DFT results

compound & space group & system & functional & remark & result \\
\hline
gas-phase reaction Bi(NEt2)3 + H2O → Bi(NEt2)2(OH) + HNEt2 & - & - & transition-state theory on PBE0-D3(BJ) & not checked against measurements; the reactants first form a complex; the barrier from the reactants' complex may be much higher & lg(k′/s⁻¹) at 200 °C and 100 Pa coreactant partial pressure, pseudo-first-order 2.8; lg(k′/s⁻¹) at 300 °C and 100 Pa coreactant partial pressure, pseudo-first-order 2.7; lg(k′/s⁻¹) at 400 °C and 100 Pa coreactant partial pressure, pseudo-first-order 2.6 \\
N-doped amorphous In-Ga-O (one N_O, In:Ga = 3:1) & - & at an O site originally bonded to Ga at 1.84 Å, Ga at 1.88 Å, In at 2.18 Å & HSE06 hybrid DFT & a learned potential made the glass; not checked against measurements, and a related check on crystals missed; a single hole may be bound too weakly; one site in one model & charge-state transition level (0/+) under the CBM 0.29 eV; charge-state transition level (−/0) under the CBM 0.59 eV; charge-state transition level (0/+) referenced to the VBM 1.97 eV; charge-state transition level (−/0) referenced to the VBM 1.68 eV \\
sphalerite-type GaN with Sc occupying 4.17% of the cation sublattice & - & stress-free, one quasi-random Ga46Sc2N48 cell & r2SCAN meta-GGA & - & a-axis length 4.515 angstrom \\
OH-covered a-SiO$_2$ with 4.1 OH sites per nm² & - & reaction O-H* + GaMe3 → O-GaMe2* + CH4 (first ligand exchange), 1.45 nm² cell & transition-state theory on rev-vdW-DF2//r²SCAN+rVV10 & r2SCAN+rVV10 missed its lab check on barriers; one patch of a glass that a learned potential made & log10 of the number of barrier crossings per second per free site from the gas at 1 Torr and 200 °C 4.5; log10 of the number of barrier crossings per second per free site from the gas at 1 Torr and 300 °C 3.8; log10 of the number of barrier crossings per second per free site from the gas at 1 Torr and 400 °C 3.3; log10(k$_f$/s⁻¹) at 100 °C starting from the adsorbed pre-reaction complex 10.4; log10(k$_f$/s⁻¹) at 200 °C starting from the adsorbed pre-reaction complex 10.9; log10(k$_f$/s⁻¹) at 300 °C starting from the adsorbed pre-reaction complex 11.2 \\
otherwise H-covered Si(001)-2×1 & - & reaction SnCl4(g) → SnCl3* + Cl* (dissociative adsorption) at the two atoms of one dimer (bare Si and bare Si), 2.36 nm² cell & r²SCAN+rVV10 & - & zero-point vibrational energy (ZPVE) correction to the reaction energy of the product relative to the separated reactants 0.04 eV \\
MgCp2 adsorbed on hydroxylated bixbyite Y2O3(111), with 3.1 bridging OH per nm² & - & coverage 0.52 per nm², intact & ωB97M-V//r²SCAN+rVV10 & not checked against measurements; partly dissociated, with a bond stretched by over 18% & adsorption energy E$_{ads}$ (negative = exothermic) -1.92 eV \\
rutile (TiO$_2$) & - & vacancy on the Ti sublattice, charge -3, spin 1/2, about C1 symmetry & r²SCAN on HSE06 geometries & this charge is never the stable one & sum of O atomic spin populations 1.08 electrons; sum of Ti atomic spin populations -0.08 electrons \\
bare cobalt(0001) & - & reaction Hf(NMe2)4 → C8H23HfN4* + H* (by C-H scission; Hf(NMe2)4 = tetrakis(dimethylamido)hafnium) at a full inhibitor layer of ethanol (bound by EtOH → C2H5O* + ½ H2; 5.4 per nm²), less one molecule per cell,, 1.47 nm² cell & r²SCAN+rVV10 & the reference layer relaxed to a lower form & reacting C–H bond distance at the saddle point 1.75 angstrom; reacting H–Co bond distance at the saddle point 2.13 angstrom; reacting C–Co bond distance at the saddle point 2.37 angstrom \\
h-BN & P6$_3$/mmc & Zr replacing B & DD-RSH-CAM & - & r$_{min}$(Zr–N), charge state q = +1 1.93 angstrom; magnitude of the Zr displacement from its lattice site for defect charge +1 1.04 angstrom; r$_{min}$(Zr–N), charge state q = 0 1.98 angstrom; magnitude of the Zr displacement from its lattice site for defect charge 0 1.13 angstrom; r$_{min}$(Zr–N), charge state q = -1 2.04 angstrom; magnitude of the Zr displacement from its lattice site for defect charge -1 1.21 angstrom \\
gaseous RuHF & - & name: fluorohydridoruthenium & PBE0-D3(BJ)//ωB97X-D3(BJ) & not checked against measurements & vertical detachment energy of the anion 1.87 eV \\
wurtzite Al0.75Sc0.25N with La on 16.7% of the cation sites & - & (0001) film at +3% biaxial strain, one quasi-random Al28Sc12La8N48 cell & DFT-LDA & not checked against measurements & c-axis longitudinal speed of sound under open-circuit conditions 7.09 km s⁻¹ \\
YAuPb & F-43m & r2SCAN structure & PBEsol + Boltzmann transport with a constant mean free path & not checked against measurements; its Fermi surface is small, so slight doping could change this greatly; it has a gap, or nearly one, in some functional, so may be no metal & three-axis-averaged transverse orbital Δρ/ρ(0) at Bℓ = 100 T nm (ℓ the mean free path) 8.4 %; three-axis-averaged transverse orbital Δρ/ρ(0) at Bℓ = 1000 T nm (ℓ the mean free path) 220 %; orbital contribution to the longitudinal magnetoresistance at Bλ = 100 T nm, averaged over x, y and z 4.2 %; orbital contribution to the longitudinal magnetoresistance at Bλ = 1000 T nm, averaged over x, y and z 23 % \\
a free-standing (001) film of 6 cation layers cut from monoclinic (P21/c) HfO2 & - & in-plane lattice relaxed, with areas as cut, bare & r²SCAN+rVV10 & not checked against measurements & avg. bond length (cation layer no. 1 from the surface, top/bottom avg.) 2.045 angstrom; avg. bond length (cation layer no. 2 from the surface, top/bottom avg.) 2.103 angstrom; avg. bond length (cation layer no. 3 from the surface, top/bottom avg.) 2.107 angstrom \\
gaseous RuBr2 & - & name: ruthenium dibromide & r²SCAN-D4//ωB97X-D3(BJ) & not checked against measurements & vertical ionization potential 9.27 eV; EA_vert 2.53 eV; electron affinity (adiabatic) 2.58 eV; vertical detachment energy of the anion 2.64 eV \\
elementary step CHCCHC* → CCHCC* + H* at the Al/Ir-terminated (110) surface of IrAl & - & - & r²SCAN+rVV10//rev-vdW-DF2 & the same calculation in rev-vdW-DF2 missed its lab check; a much lower path may exist & transition-state energy relative to the adsorbed reactant 1.35 eV \\
gaseous SbH2I & - & name: dihydridoiodoantimony & ωB97M-V//ωB97X-D3(BJ) & - & I 5p contribution to the orbital from which the electron is removed in vertical ionisation 68 %; Sb 5p contribution to the orbital from which the electron is removed in vertical ionisation 18 %; H 1s contribution to the orbital from which the electron is removed in vertical ionisation 6 %; Sb 5s contribution to the orbital from which the electron is removed in vertical ionisation 6 %; r$_{rms}$ of the orbital vacated on vertical ionisation 2.1 angstrom \\